Calculated properties

formula & symmetry & measured & theory & magnetic moment [μB/atom] \\
\hline
kotulskite (palladium monotelluride) & - & - & r²SCAN & 0.00 \\
Cu3Rb3Sb2 & R-3m & - & HSE06 & 0.00 \\
CoPPd & P4/nmm & - & PBE & 0.00 \\
CrMoCl6 & R3 & - & r²SCAN+U & 0.00 \\
BeLi4O3 & C222_1 & - & PBE & 0.00 \\
Nb (niobium metal) & - & - & PBE & 0.00 \\
OsSc2Sn & P4/mmm & - & r²SCAN & 0.00 \\
CaF8Na2Zr & I-4 & - & PBE0 & 0.00 \\
BaFr4O12U3 & Im-3 & - & r²SCAN & 0.00 \\
ilmenite-type MnNiO3 & - & saturation moment per atom = 0.14 μB (ilmenite, approximate, per formula unit) & r²SCAN+U & 0.20 \\
CoO2H & Pnnm & - & PBE & 0.00 \\
Br12Mo2W & P-31m & - & r²SCAN+rVV10 & 0.00 \\
CaMg5N4 & R3m & - & r²SCAN & 0.00 \\
Sc2O2(SO4) & P-4 & - & r²SCAN & 0.00 \\
CrCsF4 & C2/c & - & r²SCAN+U & 0.50 \\
K4P2O7 (TKPP) & Amm2 & - & r²SCAN & 0.00 \\